ZrSn2O6 [#136]
functional: PBE0
PBE0 band gap: 4.99 eV

Ca2BiF [#129]
functional: r2SCAN
volume per atom: 28.8 Å3/atom

Sc2S3 [#70]
functional: r2SCAN
theoretical minimum direct band gap: 1.41 eV
experiment: band gap = 2.8 eV

TbFeSi [#129]
functional: r2SCAN+DMFT at 600 K with a fixed double counting
remark: 4f levels left out
DMFT luminous transmittance of a 10 nm thick metallic film: 35 %
energy gap of the paramagnetic phase in the DMFT optical-response calculation: 0.0 eV
DMFT optical conductivity integrated up to 0.5 eV, normalized to the band-structure value: 94 %
DMFT-calculated linear absorption coefficient for 5000 nm light: 23.9 per μm
5000 nm optical reflectivity within DMFT: 81 %
DMFT solar absorptance of a flat surface: 48.7 %

double perovskite LiLa2SbO6
functional: r2SCAN
phonon thermal conductivity κph in the direction where it is highest, from the Boltzmann equation with r2SCAN at room temperature: 3.08 W m⁻¹ K⁻¹

tetragonal EuVO4 [#141]
functional: r2SCAN
G-modulus: 46 GPa
Young modulus: 123 GPa

GdPd [#63]
functional: r2SCAN
remark: the magnetic order is undecided
largest local moment: 7.13 μB
μ_0M_s: 1.89 T
energy by which FM order is favored over the best competing order: 2 meV per magnetic atom
experiment: saturation magnetisation = 2.02 T (CrB type, polycrystal, 3.95 K, vibrating sample magnetometer)

AgIn2AsS2 [I-4m2]
functional: HSE06 with independent particles
ε∞ (HSE06-IPA): 6.99
α_HSE06(248 nm): 62.98 per μm